Calculated properties

When GaTl<sub>4</sub>Br<sub>5</sub> (space group I4/mmm) is calculated with r2SCAN+rVV10 shifted to the HSE06 gap, the calculated onset above band gap is 0.03 eV, the onset of direct absorption at 10 per μm is 3.55 eV, the direct absorption at 589 nm is 0.00 per μm and the efficiency of an ideal solar cell 0.5 μm thick by direct absorption is 10.5 %.

When Pd3Cu2Zn (space group P4/mmm) is calculated with r²SCAN, the electrons per atom (filled shells, Pd 4d) is 9.5, the band centre from the Fermi level (filled shells, Pd 4d) is -2.84 eV, the electrons per atom (filled shells, Cu 3d) is 9.8, the band centre from the Fermi level (filled shells, Cu 3d) is -2.08 eV, the electrons per atom (filled shells, Zn 3d) is 10 and the band centre from the Fermi level (filled shells, Zn 3d) is -7.26 eV.